crystal	symmetry	system	method	DOS within ~0.4 eV of EF [states/eV per atom]
MgPt5Ga	P4/mmm, #123	substitutional In on the Ga site, sublattice concentration 1/4	HSE	0.551
PdRh2Se4	Fd-3m	-	r²SCAN	0.523